Calculated properties

When a P-on-S substitution (P_S) in copper thiocyanate (CuSCN) (P63mc, hexagonal) is calculated with r2SCAN, against HSE06's band edges, the acceptor level above the VBM is 1.17 eV and the depth of the deepest CTL from the closest band edge is 1.17 eV.